Calculations on FeSnAl in I4mm with LDA yield a net magnetic moment μ of 0.3 Bohr magnetons per atom.